DFT results

Calculations on N substituting for Si at the 30° Shockley partial in silicon (Si) (Fd-3m, #227) (Burgers vector 1/6⟨112⟩, line along ⟨110⟩, glide plane (111), core structure: glide set, with its core atoms paired along the line, one defect per 15.4 Å of line) with DFT (r2SCAN) (remark: not checked against measurements) yield an ε(+1/0) − E_VBM in the bulk of 0.14 eV and an ε(0/-1) − E_VBM in the bulk of 0.68 eV.

With r2SCAN ΔSCF, we obtain for an In atom (neighbours O at 2.00, 2.10, 2.12, 2.18 and 2.22 Å; nearest metal Ga at 3.06 Å; 2.76 Å from the defect) at interstitial H (charge +1; as a hydroxyl; nearest metals Zn at 2.5 Å, In at 2.8 Å, In at 2.8 Å, Ga at 3.0 Å and In at 3.1 Å) in amorphous InGaZnO4 (cooled at 270 K/ps) (remark: not checked against measurements; a learned potential made the glass; without the cell's charged background, about 0.2 eV higher per unit of positive charge) an In 3d core-level binding energy shift relative to the In average in the defect-free film of 0.28 eV.